* V3Re4 intermetallic (R-3): PET-OMAD-S (machine-learned potential) shear modulus (Hill average) 119.2 GPa, Young's modulus (Hill average) 314.3 GPa, elastic constant C11 445.2 GPa, elastic constant C12 205.7 GPa, elastic constant C13 210.7 GPa, elastic constant C33 446.4 GPa